Calculated properties

crystal; functional; result
cubic InSb(110) grown on tetragonal BaSrTi₂O₆(100) [perovskite (110)]; r2SCAN+rVV10; "interfacial work of separation 0.623 J m-2; minimum distance across the interface d_min 2.17 Å; interface dipole 0.765 eV"
I4/mmm NbPd3(001) on Pnma PtGe(001); r2SCAN+rVV10; "interfacial work of separation 3.36 J m-2; minimum distance across the interface d_min 2.31 Å; contact potential across the interface 0.0134 eV"